formula & space group & case & functional & remark & result \\
\hline
B2 LuIr & #221 & - & PBEsol + Boltzmann transport with electron-phonon scattering & the same calculation in r2SCAN missed its lab check; may not be converged & resistivity due to electron-phonon scattering at 295 K 3.88 uOhm cm; λ_mfp at 295 K, from ρλ/ρ_e-ph 47.1 nm \\
ZB AlN containing 16.7% dysprosium (cation basis) & - & stress-free, one quasi-random Al40Dy8N48 cell & r2SCAN+rVV10 & not checked against measurements & lattice parameter a 4.509 Å \\
polar orthorhombic (Pca21) ZrO2 with Ti on 25% of the cation sites & - & stress-free, one quasi-random Zr24Ti8O64 cell & r2SCAN+rVV10 & not checked against measurements & computed electronic band gap (counting any defect levels) 3.3 eV \\
gaseous SiF3(Me-amd) & - & name: (N,N'-dimethylacetamidinato)trifluorosilane & ωB97M-V//ωB97X-D3(BJ) & not checked against measurements & IP_vert 8.88 eV; IP_ad 8.50 eV \\
low-density amorphous InGaZnO4 (5.53 g/cm³) & - & O atom (bonded to 1 In, 1 Ga and 1 Zn; 3.22 Å from the defect) at an O vacancy holding one H (charge -1; as H on metal; the missing O was bonded to 1 In, 1 Ga and 1 Zn; nearest metals Zn at 1.8 Å, In at 2.4 Å, Ga at 2.8 Å, In at 2.9 Å and Zn at 3.0 Å) & r2SCAN & such values missed their lab check; a learned potential made the glass; metals trap two of the electrons, and in HSE06 such forms are almost never as stable as charge +1; includes a lasting rearrangement of the glass & ¹⁷O QCC (C_Q) 6.03 MHz; η (EFG) 0.48 \\
polar orthorhombic (Pca21) Hf0.5Zr0.5O2 with Ti on 6.25% of the cation sites & - & (111) film at -2% biaxial strain, one quasi-random Hf15Zr15Ti2O64 cell & r2SCAN+rVV10 & not checked against measurements & mean static relative permittivity at constant strain 23.2; out-of-plane static relative permittivity of the film, strain-clamped 24.8; direction-averaged optical permittivity 5.04; κ along the long axis a (static, fixed strain) 20.4; static dielectric tensor component ε_22 at constant strain 24.8; static relative permittivity ε_r along the polar c-axis at constant strain 24.5 \\
amorphous In-Ga-Zn oxide (In:Ga:Zn = 3:1:2) & - & O atom (bonded to 1 Ga and 3 Zn at 1.88 to 2.10 Å), defect-free, quenched sample 4 & LAK on r2SCAN geometries & such values missed their lab check; a learned potential made the glass; the sign means little, as η is near 1 & ¹⁷O QCC (C_Q) 3.05 MHz \\
clean Cu(111) & - & SiH2I2 adsorbed, 0.88 nm² cell & transition-state theory on r2SCAN+rVV10 & the adsorbed molecule has a nearly broken bond & Arrhenius desorption activation energy of the intact molecule at 250 °C 2.47 eV; log10 of the desorption prefactor of the molecularly adsorbed species in s⁻¹ at 250 °C 16.5; 150 °C rate constant for desorption as the intact molecule, as log10(k/s⁻¹) -12.9; 250 °C rate constant for desorption as the intact molecule, as log10(k/s⁻¹) -7.3; 350 °C rate constant for desorption as the intact molecule, as log10(k/s⁻¹) -3.5; 450 °C rate constant for desorption as the intact molecule, as log10(k/s⁻¹) -0.7 \\
gaseous ZrClBr & - & name: bromochlorozirconium & CCSD(T)//ωB97X-D3(BJ) & not checked against measurements & IP_ad 7.22 eV; E(neutral) − E(anion) with both at the neutral equilibrium geometry 1.50 eV \\
clean Ru(0001) & - & S atom (bonded to 2 H, and to 2 Ru of the surface) of intact adsorbed H2S, coverage 0.99 per nm² & r2SCAN ΔSCF on r2SCAN+rVV10 geometries & not checked against measurements; at best metastable, as a reacted form is lower & ΔBE(S 2p3/2) vs. S bonded to 2 H in gas-phase H2S, after adding the work function Φ of the adsorbate-free surface -0.92 eV; S 2p3/2 BE shift due to initial-state effects, relative to S with bonds to 2 H in H2S vapor, with the adsorbate-free surface's WF added 2.99 eV; final-state (FS) term of the S 2p3/2 CLS (ref. S bound to 2 H in H2S gas, adsorbate-free surface WF added) -3.91 eV \\
wurtzite AlN & P63mc & Mn on Al's site, neutral, 4 unpaired electrons, 1e20 defects/cm³ & PBEsol (partly with r2SCAN force constants) + T-matrix and Boltzmann transport & the same calculation in r2SCAN missed its lab check; leaves out scattering by the defect's spin or reorientation; sensitive to a small gap between the defect's levels & ⟨τ_ph-def⁻¹⟩ at 2 THz 2.5 ns⁻¹; ⟨τ_ph-def⁻¹⟩ at 3 THz 20 ns⁻¹; ⟨τ_ph-def⁻¹⟩ at 4 THz 140 ns⁻¹; ⟨τ_ph-def⁻¹⟩ at 6 THz 170 ns⁻¹; ⟨τ_ph-def⁻¹⟩ at 8 THz 94 ns⁻¹; ⟨τ_ph-def⁻¹⟩ at 12 THz 77 ns⁻¹ \\
monoclinic ZrO2(-111), hydroxylated (4.5 bridging OH per nm²) & - & reaction C6H6N* + H2 → aniline + H* at a full inhibitor layer of aniline (bound by aniline + OH* → C6H6N* + H2O; 2.3 per nm²), 1.33 nm² cell, gas at 10 Pa & transition-state theory on r2SCAN+rVV10 & this method missed its lab check on layers' densities and losses; with estimated vibrations & log10 of the net rate per site in s⁻¹ at 150 °C, ignoring competing reactions -14.1; log10 of the net rate per site in s⁻¹ at 250 °C, ignoring competing reactions -9.9; log10 of the net rate per site in s⁻¹ at 350 °C, ignoring competing reactions -7.1; log10 of the net rate per site in s⁻¹ at 450 °C, ignoring competing reactions -5.1 \\
(2×1) Si(100) with Cl on every dimer atom, one each & - & etch step (*Ge)(*Si)SiCl2 + Cl2(g) → (*Si)SiCl3 + *GeCl (Cl2 breaking the Si-Ge back bond; once the site has reacted with 1 Cl2; Ge in place of one of the site's Si neighbours), 1.18 nm² cell & RPBE//r2SCAN+rVV10 & r2SCAN+rVV10 missed its lab check on barriers; a lower path may exist; includes the strain of a crowded layer & reaction barrier with respect to the adsorbed reactant 0.96 eV; energy of the transition state relative to the isolated reactants 1.28 eV; transition-state energy relative to the final state, E_TS − E_FS 2.40 eV; max_(i<j) (E_j − E_i) along the reaction path 1.28 eV \\
gas-phase dissociative ionization e⁻ + ZnMe2(NH3) → ZnMe(NH3)⁺ + CH3 + 2 e⁻ & - & - & B2GP-PLYP-D3(BJ)//ωB97X-D3(BJ) & not checked against measurements & thermodynamic threshold energy at 0 K 8.03 eV \\
gas-phase dissociative ionization e⁻ + HfH(iPr)3 → Hf(iPr)3 + H⁺ + 2 e⁻ & - & - & ωB97M-V//ωB97X-D3(BJ) & not checked against measurements & thermodynamic threshold energy at 0 K 17.12 eV \\
4H-silicon carbide & - & Pt substituting for C (Pt_C), 4H polytype, quasi-cubic (k) C site, charge +2, no free-carrier scattering, 1e20 defects/cm³, averaged over directions & PBEsol (partly with r2SCAN force constants) + T-matrix and Boltzmann transport & the same calculation in r2SCAN missed its lab check on dopants that give free carriers; the defect's scattering is probably a little low; from a small supercell, whose images affect the defect strongly & lattice thermal conductivity κ_L at 300 K including only the force-constant perturbation of the defect 205 W m⁻¹ K⁻¹ \\